Computed values

Formula, Case, Method, Remark, Result
reaction Ir(cyclo[CCH2CH2CHCHCH2CH2CH])(EtCp)* → Ir(EtCp)* + cyclo[CCH2CH2CHCHCH2CH2CH]* on Ir(211), -, r2SCAN+rVV10//rev-vdW-DF2, this method puts whole depositions too far uphill, reaction energy (each species adsorbed separately) -0.54 eV
bare TiN(100) slab, "reaction RuO4 → RuO3* + O* at a full inhibitor layer of HCOOH (bound by HCOOH → CHO2* + ½ H2; 5.6 per nm²), 1.78 nm² cell", r2SCAN+rVV10, "not checked against measurements; a product has no bond to the surface, and might desorb", reaction energy (from the separated reactants to the adsorbed products) -0.28 eV
"hydroxylated monoclinic ZrO2(-111), with 4.5 bridging OH per nm²", "reaction [C4H8O]H* + Ru(EtCp)2 → [C4H8O]Ru(EtCp)* + EtCpH (Ru(EtCp)2 = bis(ethylcyclopentadienyl)ruthenium) at a full inhibitor layer of butanal (bound by butanal + H* → C4H9O*; 3.0 per nm²), 1.33 nm² cell", HSE06-D3(BJ)//r2SCAN+rVV10, not checked against measurements; the separated products may be too high, reaction energy (from the separated reactants to the separated products) 1.37 eV
the reaction RuCl(CO)2* → RuCl(CO)* + CO* on Ru(0001), -, optB88-vdW//rev-vdW-DF2, this method puts whole depositions too far uphill, reaction energy (each species adsorbed separately) -0.47 eV
surface reaction H2* + Cl* → HCl* + H* on the W(110) surface, -, rev-vdW-DF2, not checked against measurements, reaction energy (each species adsorbed separately) 1.35 eV
splitting of Al(CH3)2* into co-products Al(CH3)* and CH3* on the (321) face of molybdenum, -, rev-vdW-DF2, this method puts whole depositions too far uphill, reaction energy (each species adsorbed separately) -0.67 eV
non-crystalline SiO2 with 4.1 surface OH groups per square nanometer, "reaction O-H* + Ru(EtCp)(dmpd) → O-Ru(EtCp)* + Hdmpd (Ru(EtCp)(dmpd) = (2,4-dimethylpentadienyl)(ethylcyclopentadienyl)ruthenium) at a full inhibitor layer of butylphosphonic acid (bound by BuPO3H2 + OH* → PC4H10O3* + H2O; 3.4 per nm²), less one molecule per cell,, 1.45 nm² cell", HSE06-D3(BJ)//r2SCAN+rVV10, not checked against measurements; one patch of a glass that a learned potential made; the slab has a lower form, reaction energy (from the separated reactants to the adsorbed products) 0.80 eV; reaction energy (from the separated reactants to the separated products) 0.79 eV
fluorosilicate glass (SiOF) with 7 atomic percent fluorine (model composition Si36F8O68), "reaction Si-O + NH3 → Si-NH2 + H-O of one molecule with one Si-O bond, lowest found in a search over such bonds", rev-vdW-DF2 on r2SCAN+rVV10 geometries, the same calculation in r2SCAN+rVV10 missed its lab check on reaction energies; the glass is a bond-switching model, "reaction energy (from the free gas and the empty glass, negative if favourable) -0.09 eV"